When Rh(acac)(cod) adsorbed on Rh(211) precovered with 7.3 CO per nm² (1.78 nm² cell, acac: acetylacetonate, cod: 1,5-cyclooctadiene) is calculated with rev-vdW-DF2, the shortest bond from adsorbate Rh to surface Rh is 2.73 Å, the shortest bond from adsorbate O to surface Rh is 2.04 Å, the shortest bond from adsorbate C to surface Rh is 2.16 Å, the longest C-C bond length within the adsorbate is 1.54 Å, the longest C-O bond length within the adsorbate is 1.35 Å and the Rh-O bond length within the adsorbate is 2.12 Å.